Calculated properties

Ga2SiTe (P-4m2), (101) slab
functional: r2SCAN+rVV10
remark: may be polar
surface energy: 0.91 J/m²

Cs3Ca2F7 (I4/mmm)
functional: DFT-HSE06
calculated band gap: 8.47 eV